Calculated properties

| Formula | Theory | Remark | Reaction energy (electronic) [eV] | Free energy change of the reaction at 200 °C, 1 bar of each gas [eV] | Free energy change of the reaction at 300 °C, 1 bar of each gas [eV] | Free energy change of the reaction at 400 °C, 1 bar of each gas [eV] |
|---|---|---|---|---|---|---|
| reaction MoO2Cl2(g) + 10 SiH2Cl2(g) → MoSi2(s) + 5 SiHCl3(g) + SiCl2(g) + 2 SiO(g) + 5 H2(g) + 5 HCl(g) | optB88-vdW//rev-vdW-DF2 | this method missed its lab check, putting depositions too far uphill | 5.64 | 1.49 | 0.71 | -0.08 |
| reaction Ti(N(CH3)2)4(g) + Si2H6(g) → TiSi2(s) + 2 HN(CH3)2(g) + 2 CH3NCH2(g) + 3 H2(g) | RPBE//rev-vdW-DF2 | this method missed its lab check, putting depositions too far uphill | 1.61 | -1.65 | -2.28 | -2.90 |